Q: What does DFT (r2SCAN) give for the Lu_Si + Si_Lu antisite pair in beta-Lu2O7Si2 (charge: 0)?
A: The site-exchange energy for two neighboring atoms is 4.27 eV.

Q: What does hybrid DFT (HSE06) give for the (11-1) InNbO4 surface in #13 (outermost layer O, subsurface O and O, from the bulk band edges)?
A: The IP is 8.40 eV.

Task: estimate the r2SCAN+rVV10 result for a neutral mercury vacancy defect (VHg) in HgMgTe2 in #160 (μ_Hg at the Hg-rich limit).
Answer: formation energy 1.82 eV

Q: What does DFT (r2SCAN) give for the (10-10) BaP2Pd2Sr surface in #164 (outermost layer P (out of PdP), subsurface Pd (out of PdP) and BaSr)?
A: The E_surf is 1.12 J m⁻².

Q: What does DFT (r2SCAN) give for the (010) F6Ga2Mg surface in #15 (outermost layer 2 F, subsurface 2 F and Mg)?
A: The Δz of surface F (positive away from the slab center) is 0.02 angstrom.

Q: What does r2SCAN+rVV10 give for a random mixed crystal of WSe1.778S0.222 in #194?
A: The heat of mixing is 1.0 meV atom⁻¹, the regular-solution coefficient of the mixing energy is 0.015 eV per shared site, the density is 8.99 g/cm3 and the excess volume relative to Vegard's law is 0.2 %.

Task: estimate the DFT (r2SCAN) result for the (210) AlB2Ir5Mg2 surface in #127 (outermost layer Mg, subsurface Mg and Ir3Al).
Answer: workfunction 4.27 eV

Task: estimate the hybrid DFT (HSE06) result for the indium–indium complex (InGa–InGa) in zinc blende AsGa.
Answer: E_b (isolated defects minus complex) for E_F at the VBM -0.02 eV, E_b (isolated defects minus complex) for E_F at midgap -0.02 eV, E_b (isolated defects minus complex) for E_F at the CBM -0.02 eV and E_b (isolated defects minus complex) for neutral pair from neutral constituents -0.02 eV